With r2SCAN+D4, we obtain for C6H8N10 in #14 a lattice energy of 226.3 kJ/mol.